ScAuAg (P4/mmm, No. 123) | DFT-r2SCAN | elastic stiffness coefficient c<sub>33</sub> 207.3 GPa | elastic stiffness coefficient c<sub>44</sub> 53.73 GPa | Poisson's ratio (Hill) 0.332